First-principles data

compound; case; functional; remark; result
Σ83 (735)[11-2] symmetric tilt grain boundary in bcc Mo; -; PBEsol + Landauer transport; the same calculation in r2SCAN missed its lab check; "specific resistance 0.784 fΩ m²; mean electron reflection probability 49.2 %; Landauer–Büttiker conductance per unit area 0.6280 ×10¹⁵ S/m²"
Na_Ta in a-TaC; averaged over sites; PBEsol on r2SCAN geometries; "not checked against measurements; a learned potential made the glass"; formation energy of the substitutional atom, bulk Na and Ta references 2.95 eV
elemental silicon; substitutional Fe, charge +1, spin 3/2, about Cs symmetry, nucleus: Si with 4 Si at 2.36 to 2.37 Å, 5.98 Å from the atom with the most spin, mean of 2 alike; DFT-HSE06; "not fully relaxed; may be spin-contaminated; not a gapped ground state in this method; sensitive to the k-mesh; the isotropic part lacks core polarization"; "²⁹Si isotropic hyperfine coupling constant 2.73 MHz; ²⁹Si anisotropic hyperfine parameter b (with A∥ = a + 2b) 0.93 MHz"
bis(N,N'-diisopropylacetamidinato)manganese adsorbed on α-cristobalite SiO2(101) with 4.9 single silanols per nm²; coverage 0.61 per nm², reacted: MnC16H36N4 (with H2 from the surface, on O), 2 Mn-N bonds opened; RPBE-D3//r2SCAN+rVV10; "the same calculation in r2SCAN+rVV10 missed its lab check; other products may be lower"; reactive adsorption energy relative to the gas-phase molecule (negative = exothermic) -3.19 eV